Computed values

Q: What does r2SCAN+rVV10 give for zb-AlN:Gd with Gd on 16.7% of cation sites (stress-free, one quasi-random Al40Gd8N48 cell)?
A: The effective coordination number of Al is 4.0, the mean bond length of Al is 1.910 Å, the effective coordination number of Gd is 4.0, the mean bond length of Gd is 2.232 Å, the effective coordination number of N is 3.6 and the mean bond length of N is 1.925 Å.

Q: What does r2SCAN+rVV10 give for magnesium and silicon co-doped zinc blende AlN, 4.17 at.% Mg and 4.17 at.% Si on the cation sublattice (stress-free, one quasi-random Al44Mg2Si2N48 cell)?
A: The effective coordination number of Al is 4.0, the mean bond length of Al is 1.890 Å, the effective coordination number of Si is 4.0, the mean bond length of Si is 1.774 Å, the effective coordination number of Mg is 4.0 and the mean bond length of Mg is 2.022 Å.

Q: What does r2SCAN+rVV10 give for Al₀.₆₇Sc₀.₃₃N with 8.33% cation-site In doping in the layered-hexagonal (h-BN-type) phase, layers held planar (stress-free, one quasi-random Al28Sc16In4N48 cell)?
A: The effective coordination number of Al is 4.5, the mean bond length of Al is 1.979 Å, the effective coordination number of Sc is 4.8, the mean bond length of Sc is 2.119 Å, the effective coordination number of In is 4.8 and the mean bond length of In is 2.173 Å.

Task: estimate the r2SCAN+rVV10 result for co-substituted antipolar Pbca-Hf₀.₅Zr₀.₅O₂ with Al at a cation fraction of 12.5% and F at an anion fraction of 6.25% (stress-free, one quasi-random Hf14Zr14Al4O60F4 cell).
Answer: effective coordination number of Al 4.9, mean bond length of Al 1.904 Å, effective coordination number of Hf 6.7, mean bond length of Hf 2.126 Å, effective coordination number of Zr 6.8 and mean bond length of Zr 2.137 Å